Computed values

TbCo9Si4 in I4/mcm; DFT (r2SCAN); mean Bader basin volume (Tb) 15.7 Å³; mean Bader basin volume (Co) 11.6 Å³; mean Bader basin volume (Si) 12.1 Å³
Pb2MoO3F4 in Cc; DFT (r2SCAN); mean Bader basin volume (Pb) 20.6 Å³; mean Bader basin volume (Mo) 8.8 Å³; mean Bader basin volume (O) 13.9 Å³; mean Bader basin volume (F) 13.5 Å³
strontium platinum gallium antimonide (Sr2Pt4GaSb3) in P-4m2; DFT (r2SCAN); mean Bader basin volume (Sr) 18.8 Å³; mean Bader basin volume (Pt) 25.6 Å³; mean Bader basin volume (Ga) 16.3 Å³; mean Bader basin volume (Sb) 22.5 Å³
tin sulfide (SnS) in P3m1; r2SCAN+rVV10; mean Bader basin volume (Sn) 26.7 Å³; mean Bader basin volume (S) 28.6 Å³
Hf-Co-Zn compound HfCo6Zn5 in Cmmm; DFT (r2SCAN); mean Bader basin volume (Hf) 12.6 Å³; mean Bader basin volume (Co) 13.0 Å³; mean Bader basin volume (Zn) 12.1 Å³
hafnium zirconium gold antimonide (Hf3Zr3AuSb2) in P-62m; DFT (r2SCAN); mean Bader basin volume (Hf) 17.7 Å³; mean Bader basin volume (Zr) 18.1 Å³; mean Bader basin volume (Au) 27.9 Å³; mean Bader basin volume (Sb) 30.7 Å³
Bi6GeTe10 in R-3m; r2SCAN+rVV10; mean Bader basin volume (Ge) 20.6 Å³; mean Bader basin volume (Bi) 27.2 Å³; mean Bader basin volume (Te) 39.3 Å³
Ta-Ir-Ga compound TaIrGa in P-62m; DFT (r2SCAN); mean Bader basin volume (Ta) 13.5 Å³; mean Bader basin volume (Ir) 19.8 Å³; mean Bader basin volume (Ga) 12.9 Å³
calcium yttrium zinc silicide (CaY2Zn4Si4) in Immm; DFT (r2SCAN); mean Bader basin volume (Ca) 13.4 Å³; mean Bader basin volume (Y) 16.4 Å³; mean Bader basin volume (Zn) 17.1 Å³; mean Bader basin volume (Si) 22.6 Å³
sodium gold oxide (NaAuO2) in Cmcm; DFT (r2SCAN); mean Bader basin volume (Na) 8.7 Å³; mean Bader basin volume (Au) 18.9 Å³; mean Bader basin volume (O) 15.5 Å³
Na2Sn(CO3)(SO4) in P21/m; DFT (r2SCAN); mean Bader basin volume (Na) 9.3 Å³; mean Bader basin volume (Sn) 22.1 Å³; mean Bader basin volume (C) 3.5 Å³; mean Bader basin volume (S) 3.5 Å³; mean Bader basin volume (O) 17.0 Å³
C12H12N4O8P2Zn2 in P21/c; r2SCAN+rVV10; mean Bader basin volume (Zn) 10.8 Å³; mean Bader basin volume (C) 9.8 Å³; mean Bader basin volume (P) 2.9 Å³; mean Bader basin volume (O) 16.8 Å³; mean Bader basin volume (N) 12.1 Å³; mean Bader basin volume (H) 4.8 Å³
Sc3Bi2Te in Fddd; r2SCAN+rVV10; mean Bader basin volume (Sc) 12.7 Å³; mean Bader basin volume (Bi) 40.3 Å³; mean Bader basin volume (Te) 39.0 Å³
Cu-Ga-Al compound Cu2Ga3Al in P-4m2; DFT (r2SCAN); mean Bader basin volume (Cu) 17.6 Å³; mean Bader basin volume (Ga) 16.7 Å³; mean Bader basin volume (Al) 9.1 Å³
Mg3Ag2Au2 in C2/m; DFT (r2SCAN); mean Bader basin volume (Mg) 6.0 Å³; mean Bader basin volume (Ag) 23.4 Å³; mean Bader basin volume (Au) 29.6 Å³
Ca-Mg-Au compound CaMg2Au8 in C2/m; DFT (r2SCAN); mean Bader basin volume (Ca) 11.7 Å³; mean Bader basin volume (Mg) 5.6 Å³; mean Bader basin volume (Au) 22.1 Å³